DFT results

PET-MAD-S 1.6 (machine-learned potential) gives HfV6Ge6 (space group P6/mmm) a Hill shear modulus of 107.8 GPa, a VRH Young's modulus of 261.4 GPa, an elastic stiffness constant C11 of 319.9 GPa, an elastic stiffness constant C12 of 112.6 GPa, an elastic stiffness constant C13 of 63.41 GPa and an elastic stiffness constant C33 of 262.9 GPa. PET-OMat-S (machine-learned potential) gives the BaCa3Pd (100) surface (space group #107) (11.4 Å slab) a surface energy of 0.4 J/m^2. HSE06+D3(BJ) gives a two-dimensional structure of ZrSeHI (space group #160) (1 ML) (remark: doubtful) an EA of 2.4 eV. DFT-PBEsol predicts that a selenium dopant on an oxygen site (Se(O)) in Y2BiO2 (space group #139) (1 out of 10) has a doped-site bond distance d_avg, averaged over the 4 nearest neighbours of 2.773 Å and a change in cell volume per atom of 5.347 %. SCAN+rVV10 gives Lu2In4C3At6 (space group #12) a DOS within ~0.4 eV of EF of 0.172 states/eV per atom. r²SCAN+rVV10 gives PtNi3Cu2Al4 (space group #156) a formation energy per atom of -0.4 eV atom⁻¹. DFT-r2SCAN gives a neutral boron interstitial (B(i)) in CaYIr4 (space group #216) (24-atom supercell) a DOS within ~0.4 eV of EF of 0.657 states/eV per atom. PET-OMat-S (machine-learned potential) gives the GdMnO3 (100) surface (space group #62) (11.1 Å slab) (remark: not the ground state) a surface energy of 0.9 J/m^2. DFT-HSE06 gives the La2Rh (11-20) surface (space group #166) (10.6 Å slab) a DOS within ~0.2 eV of EF of 0.739 states/eV per atom. DFT-r2SCAN predicts that neutral antisite hafnium on the phosphorus sublattice (Hf(P)) in HfPd2P2 (space group #164) (30-atom supercell) has a mean outward NN displacement Δr around the defect of 0.164 Å and a maximum change in position of a host atom of 0.487 Å. DFT-r2SCAN predicts that Nb substituting for Hf in Be2Hf (space group P6/mmm) (1 in 12) has a DOS within ~0.4 eV of EF of 0.496 states/eV per atom. DFT-PBEsol predicts that the (0001) surface of SrHg3 (space group P63/mmc) (5.1 Å film) has a vacuum work function of 3.5 eV. DFT-PBEsol predicts that the (10-10) surface of ScAgSe2 (space group P-3m1) (10.0 Å film) has a surface energy of 0.6 J/m^2. MACE-MPA-0 (machine-learned potential) predicts that Mg2Cd2S2TeSe (space group Pm) has a formation energy per atom of -0.9 eV atom⁻¹. DFT-PBEsol gives Rh2Co5 (space group #166) a DOS within ~0.2 eV of EF of 1.275 states/eV per atom, a Hill shear modulus of 123.3 GPa, a VRH Young's modulus of 315.8 GPa, an elastic stiffness constant C11 of 447.0 GPa, an elastic stiffness constant C12 of 160.0 GPa and an elastic stiffness constant C13 of 124.6 GPa. DFT-r2SCAN predicts that a neutral Ge-on-Zn antisite (site 3 of 3) in Ir6Zn5Ge (space group Cmmm) (36-atom cell, from the pure elements) has a formation energy E_f of -0.5 eV. DFT-HSE06 predicts that the CsRbY2Se4 (11-20) surface (space group #187) (6.3 Å slab) has a calculated direct band gap of 2.482 eV. HSEsol predicts that a neutral Ru-on-Ti antisite in Ba2TiRuO6 (space group P4/mmm) (40-atom cell) has a total spin magnetic moment of the cell of 10 μB and a highest spin moment of any atom of 1.267 μB. DFT (LDA) predicts that a neutral nickel monovacancy (V(Ni)) in Fe6NiGaN2 (space group #225) (40-atom supercell) has a DOS within ~0.4 eV of EF of 1.011 states/eV per atom, a spin polarization near EF of -14.04 %, a total spin magnetic moment of the cell of 30.38 μB and a highest spin moment of any atom of 1.280 μB. PBEsol+DMFT gives neutral antisite lanthanum on the copper sublattice (La(Cu)) in LaCuO3 (space group #167) (40-atom supercell) a maximum PM-phase persistent d-shell moment of 0.149 μB and a maximum instantaneous local moment of a d shell of 0.955 μB. GFN1-xTB (tight binding) predicts that InGa3Al8As12 (space group #8) has an aggregate compressional wave velocity VP of 4.752 km s⁻¹, a transverse acoustic velocity vT in polycrystalline form of 2.437 km s⁻¹ and a θD from the mean sound velocity of 288.1 K. DFT-PBEsol predicts that LaPd4Zn7Ga (space group #1) (intermediate defect pair) has a DOS within ~0.4 eV of EF of 0.460 states/eV per atom and a defect–defect interaction energy (negative if attractive) of 0.006 eV. BEEF-vdW predicts that the K2IrO4 (001) surface (space group #12) (5.8 Å slab) has a vacuum work function of 3.3 eV. r²SCAN+SOC predicts that a niobium dopant on a hafnium site (Nb(Hf)) in HfRu2FeC (space group #10) (1 out of 6) (remark: doubtful: it includes the strain energy of another functional's geometry) has a ΔE_sub of 1.3 eV.